DFT results

Crystal & Space group & Theory & Θ$_D$ (elastic) [K] \\
\hline
La$_2$PSe & C2/c, No. 15 & PET-OMAD-S (machine-learned potential) & 223.2 \\
vanadium tungsten silicide VW$_4$Si$_{10}$ & Fmmm, No. 69 & DFT (PBEsol) & 614.4 \\
AsGa$_2$InN$_2$ & Imm2, No. 44 & PET-OMat-S (machine-learned potential) & 368.9 \\
zirconium niobium carbide Zr$_5$NbC$_6$ & C2/m, No. 12 & DFT (PBEsol) & 735.3 \\
Ag-Cu-Al compound Ag$_2$Cu$_3$Al & P2/m, No. 10 & DFT (PBEsol) & 315.3 \\
Mg-Ag-Pd-Zn compound Mg$_2$Ag$_3$PdZn$_2$ & Fmmm, No. 69 & PET-OMat-S (machine-learned potential) & 213.2 \\
Ba3Fe2SnO9 & P-3m1 & DFT (PBEsol) & 515.9 \\
orthorhombic Cd4Hg2SeSTe4 & C222, orthorhombic & DFT (LDA) & 153.6 \\
monoclinic Rb5KBr6 & Cm & hybrid DFT (HSE06) & 135.2 \\
CdGe$_2$O$_6$Zn & C2/c, No. 15 & DFT (PBEsol) & 366.6 \\
OS$_3$Si$_2$ & C2, No. 5 & DFT (r2SCAN) & 408.0 \\
Cs2HfBr4ClI & I4mm & PET-OMat-S+D3(BJ) (machine-learned potential) & 112.5 \\
BGa$_3$NP$_3$ & Cm, No. 8 & DFT (r2SCAN) & 569.7 \\
Sr8SnPbO12 & R-3 & MACE-MPA-0 (machine-learned potential) & 354.7 \\
Y4HfCN4 & I4/m & PET-OMat-S (machine-learned potential) & 570.2 \\
V-Zn-Pt compound VZn$_3$Pt$_5$ & Imm2, No. 44 & MACE-MPA-0 (machine-learned potential) & 260.4 \\
Sr-Mg-In compound SrMg$_5$In$_6$ & Cmmm, No. 65 & DFT (PBEsol) & 189.2 \\
BaSrNiSbO6 & F-43m & DFT (r2SCAN) & 545.2 \\
La-Zn-Ga compound LaZnGa$_3$ & P2$_1$/m, No. 11 & DFT (r2SCAN) & 298.2 \\
yttrium bismuth antimonide Y$_5$Bi$_4$Sb & Immm, No. 71 & MACE-MPA-0 (machine-learned potential) & 214.7 \\
cesium lanthanum bismuth selenide Cs$_2$LaBiSe$_4$ & P2/m, No. 10 & DFT (r2SCAN) & 187.7 \\
titanium vanadium sulfide TiVS$_3$ & P2$_1$/m, No. 11 & DFT (PBEsol) & 507.4 \\
orthorhombic GaZnMoTa2 & Pmc21 & PET-OMAD-S (machine-learned potential) & 368.2 \\
rubidium thallium indium chloride RbTlIn$_2$Cl$_4$ & P2/m, No. 10 & PET-MAD-S 1.6 (machine-learned potential) & 124.7 \\